| compound | symmetry | functional | remark | result |
|---|---|---|---|---|
| 3C-Ag(111)/orthorhombic LaBO3(011) interface | - | r2SCAN+rVV10 | - | shortest distance across the interface 2.57 angstrom; interface dipole potential step ΔV 1.47 eV |
| Fm-3m BaSe(100) on P3221 SiO2(01-11) | - | r2SCAN+rVV10 with HSE06 band edges | - | valence band lineup (BaSe measured from SiO2) 3.19 eV; conduction band lineup (BaSe measured from SiO2) -2.01 eV |
| amorphous SiO2–HfO2 dielectric stack incorporating an interlayer of sodium oxide | - | r²SCAN | a learned potential made the glass | Δt (thickness added to the stack) 1.55 angstrom; per-cation energy referenced to the corresponding crystalline oxide -1.29 eV |
| trigonal Sm2O2S(01-11)/orthorhombic Bi2SiO5(100) interface | - | r2SCAN+rVV10 | - | work of separation per unit area 1.30 J m-2; shortest distance across the interface 2.25 angstrom; interface dipole potential step ΔV -0.399 eV |
| B2 PrCd(111)/MgCu2-type NdPt2(111) interface, lattice match 2 | - | r2SCAN+rVV10 | - | work of separation per unit area 3.43 J m-2; shortest distance across the interface 2.93 angstrom; ΔΦ (PrCd relative to NdPt2) -1.45 eV |
| cubic BaF2(111) with a rhombohedral TlSbTe2(0001) overlayer | - | r2SCAN+rVV10 with HSE06 band edges | - | valence band lineup (TlSbTe2 measured from BaF2) 5.39 eV; conduction band lineup (TlSbTe2 measured from BaF2) -3.34 eV |
| 1L-MgBr2/1L-ZrSe2 | - | r2SCAN+rVV10 | - | areal binding energy 10.7 meV/Å^2; separation between the two sheets 3.57 angstrom; potential step due to the interface dipole -0.0901 eV |
| Im-3m Na(100) on I4/mmm WSi2(001), fit 3 | - | r2SCAN+rVV10 | - | work of separation per unit area 1.54 J m-2; shortest distance across the interface 3.02 angstrom; ΔΦ (Na relative to WSi2) -1.89 eV |
| single-layer WS2 supported on PdTe2 | - | r2SCAN+rVV10 | - | ideal work of separation (unrelaxed) 0.280 J m-2; sheet-to-surface distance 3.47 angstrom; contact work function 4.79 eV; change in E_vac after adding the 2D layer 0.00254 eV |
| orthorhombic MgTe2O5(110) with a rock-salt NbN(100) overlayer | - | r2SCAN+rVV10 with HSE06 band edges | this method failed a lab check: a barrier's change between two metals on one substrate | electron Schottky barrier 1.66 eV; hole Schottky barrier 1.61 eV |
| M'-type GdTaO4(001) with a face-centered cubic Rh(100) overlayer | - | r2SCAN+rVV10 with HSE06 band edges | this method failed a lab check: a barrier's change between two metals on one substrate; 4f levels left out | electron Schottky barrier 1.75 eV; hole Schottky barrier 3.85 eV |
| film of Cd(0001) on β-YF3-structured YF3(111) | - | r2SCAN+rVV10 | this method failed a lab check: a work of adhesion's change between two substrates | interface separation energy 0.370 J m-2; work of adhesion W_ad (at most 2γ_metal) 0.373 J m-2; contact angle 101 ° |
| hexagonal La(0001)/rhombohedral Y6WO12(11-20) interface | - | r2SCAN+rVV10 | - | shortest distance across the interface 2.29 angstrom; interface dipole potential step ΔV 2.60 eV |
| Im-3m Nb(110) on P31c Si3N4(10-10), fit 2 | - | r2SCAN+rVV10 | this method failed a lab check: work of separation | work of separation per unit area 3.96 J m-2 |
| Li2Sr3Sn2 | Immm | r²SCAN | - | E_f -0.42 eV atom⁻¹ |
| CaMg5Zn2 (103) surface | Immm | r²SCAN | - | work function 3.57 eV |